[PBE+D3(BJ)] SnPt2Se6 (space group P-3m1): density of states within about 0.2 eV of the Fermi level = 0.171 states/eV per atom
[MACE-MPA-0 (machine-learned potential)] GaB3As3Sb (space group Pmm2): lowest optical phonon at the zone centre (negative if imaginary) = 80.04 cm⁻¹
[MACE-MPA-0 (machine-learned potential)] Pd2AuNiGe2 (space group P-6m2): formation energy = -0.18 eV per atom
[PBE+D3(BJ)] tetragonal Al1 Cu2 Ga1 Te4 (space group I4̄, tetragonal), +2.4% strain along the [100] axis, no transverse cell relaxation (remark: doubtful: the gap is so narrow that the bands may be inverted): hole mass (harmonic mean over directions) = 0.097 m_e